DFT results

compound & space group & case & theory & remark & result \\
\hline
SrIrPdGa2 & I-4m2 & - & DFT-PBEsol & - & bulk resistivity at room temperature 20 micro-ohm cm \\
ZnNiRhSc & F4̄3m, No. 216 & - & hybrid DFT (HSE06) & - & average DOS within approximately ±0.2 eV of the Fermi level 0.421 states/eV per atom; Fermi-surface average of vF 3.849 10⁵ m/s; GH 42.35 GPa; polycrystalline Young's modulus (Hill) 115.9 GPa; elastic stiffness constant C11 170.8 GPa; elastic stiffness constant C12 135.6 GPa \\
YLa₇Se₁₂ & C2, No. 5 & - & DSH & - & theoretical energy band gap 3.1 eV \\
Ni5Al3 & Cmmm & +2% biaxial strain in the (010) plane & r²SCAN+rVV10 & - & average DOS within approximately ±0.2 eV of the Fermi level 0.452 states/eV per atom; E(ε) − E(0) 6.831 meV atom⁻¹; mean in-plane stress (negative in compression) 4.654 GPa \\
Ga₅N₃As₂ & R3m, No. 160 & - & CHGNet 0.3.0 (machine-learned potential) & doubtful: it relaxed to a cell whose proportions differ from the given one's by over 8%; without LO-TO splitting & maximum zone-center phonon frequency (no LO-TO splitting) 514 cm^-1 \\
RbK₃SeTe & R3m, No. 160 & - & DFT-PBEsol & - & formation enthalpy -1.0 eV atom⁻¹ \\
ZrS₂ & R3̄m, No. 166 & -1% biaxial strain parallel to (0001) & r²SCAN+D3(BJ) & - & lattice strain perpendicular to the (0001) planes 0.496 % \\
MoNiF₆ & R3̄, No. 148 & - & DFT-PBEsol & - & volume 13 Å^3/atom \\
PbSnGe₇Si & Cm, No. 8 & - & SCAN & - & average DOS within approximately ±0.4 eV of the Fermi level 0.061 states/eV per atom \\
Mo₄WNb & Cmmm, No. 65 & - & SevenNet-l3i5 (machine-learned potential) & without LO-TO splitting & maximum zone-center phonon frequency (no LO-TO splitting) 214 cm^-1 \\
Fe4Ga3 & I4/mmm & - & PET-OMat-S (machine-learned potential) & - & formation enthalpy -0.1 eV atom⁻¹ \\
AgCu₃Tl₄S₄ & I4̄2m, No. 121 & - & rVV10 & - & theoretical energy band gap 0.3 eV \\